When Ti substituting for Nb in Ta5NbRh2 (P-4m2) (1 in 4) is calculated with DFT-r2SCAN, the ΔE_sub is -0.32 eV.
We ran DFT-r2SCAN on vanadium incorporated on the Ta sublattice in ZrTi₂TaN₄ (P2/m, no. 10) (1 in every 4 substituted) and found that its ΔE_sub is -0.48 eV.
When vanadium incorporated on the Mo sublattice in W₂MoAl (Ama2, no. 40) (1 in every 8 substituted) is calculated with r2SCAN+rVV10, the ΔE_sub is -0.19 eV.
When the point defect Hf_Y in Y₄SiSb₂ (I4̄2d, no. 122) (1 in every 16 substituted) is calculated with r2SCAN-L (remark: doubtful: it includes the strain energy of another functional's geometry), the ΔE_sub is 1.34 eV.
When the point defect Hf_Sn in TiSnSe₄ (P3̄m1, no. 164) (1 in every 8 substituted) is calculated with HSE06+D3(BJ), the ΔE_sub is -2.74 eV.
We ran DFT-HSE06 on the point defect Sc_Zn in LN-type zinc metatitanate (1 in every 8 substituted) (remark: doubtful: it includes the strain energy of another functional's geometry) and found that its ΔE_sub is -3.74 eV.
When P substituting for Se (site 1 of 3) in WMo3Se6Te2 (Cm) (1 in 12) is calculated with DFT-PBEsol (remark: doubtful: it includes the strain energy of another functional's geometry), the ΔE_sub is 1.10 eV.
We ran BEEF-vdW on Nb substituting for Sc in CaScTiPt2 (I-4m2) (1 in 5) (remark: doubtful: it includes the strain energy of another functional's geometry) and found that its ΔE_sub is 1.38 eV.